{"compound": "C14H10F6N2", "space_group": "P-1", "method": "r2SCAN+rVV10", "electron density-of-states effective mass [m_e]": 11, "N_C (300 K) [cm⁻³]": 9.5e+20, "energy separation to the next conduction band [eV]": 0.19, "effective mass of holes [m_e]": 23, "m_dh* [m_e]": 12, "effective density of states for holes at room temperature [cm⁻³]": 9.8e+20}
{"compound": "Al2CoLa8", "space_group": "C2/m, #12", "method": "r2SCAN", "remark": "metallic, and in good metals electrons carry most of the heat", "ratio of bulk to shear moduli (K/G)": 2.17, "speed of longitudinal sound waves [km/s]": 3.24, "S-wave velocity V_S [km/s]": 1.73, "average elastic wave velocity v_m [km/s]": 1.93, "θ_Debye [K]": 185, "lower limit of lattice thermal conductivity [W/(m·K)]": 0.39}
{"compound": "MoZnMg2N4", "space_group": "I-42m, #121", "method": "r2SCAN", "EFG V_zz (N) [×10²¹ V/m²]": 1.87, "asymmetry parameter of the electric field gradient at N": 0.31, "size of the N NMR quadrupolar coupling C_Q [MHz]": 0.926, "highest N NQR frequency [MHz]": 0.767}
{"compound": "Al2Pt9Mg", "space_group": "P4/mmm, #123", "method": "r2SCAN", "atomic volume [A^3/atom]": 14.9}
{"compound": "Sn2Pd9Te", "space_group": "P4/mmm, #123", "method": "r2SCAN", "partial DOS of Pd 4d states at E_F per eV and Pd atom": 0.29, "partial DOS of Sn 5s states at E_F per eV and Sn atom": 0.041, "partial DOS of Sn 5p states at E_F per eV and Sn atom": 0.23, "partial DOS of Te 5s states at E_F per eV and Te atom": 0.047, "partial DOS of Te 5p states at E_F per eV and Te atom": 0.90}
{"compound": "Zn3TiZr4", "space_group": "P4/mmm, #123", "method": "r2SCAN", "partial DOS of Zr 4d states at E_F per eV and Zr atom": 0.75, "partial DOS of Ti 3d states at E_F per eV and Ti atom": 0.85, "partial DOS of Zn 3d states at E_F per eV and Zn atom": 0.011}
{"compound": "Al6Pt4Ba", "space_group": "P-6m2, #187", "method": "r2SCAN", "remark": "metallic, and in good metals electrons carry most of the heat", "ratio of bulk to shear moduli (K/G)": 2.35, "speed of longitudinal sound waves [km/s]": 4.75, "S-wave velocity V_S [km/s]": 2.48, "average elastic wave velocity v_m [km/s]": 2.77, "θ_Debye [K]": 317, "lower limit of lattice thermal conductivity [W/(m·K)]": 0.80}
{"compound": "WMo5", "space_group": "Cmmm", "method": "r2SCAN", "Mo–Mo nearest-neighbor distance [Å]": 2.73, "shortest W–Mo bond length [Å]": 2.73}